Compound; Symmetry; Method; Electronic DOS in a window of about ±0.2 eV centered on the Fermi energy [states/eV per atom]; Spin polarisation of the electronic states near the Fermi level [%]; Highest spin moment of any atom [Bohr magnetons]
intermetallic CoZn; P6/mmm, no. 191; revPBE; 0.666; -42.77; 1.387